formula; symmetry; case; method; avg. screening shift (Ca 2p3/2) [eV]
Ca₃SnTe₄; Pm3̄m, no. 221; element: Ca; r2SCAN; 1.04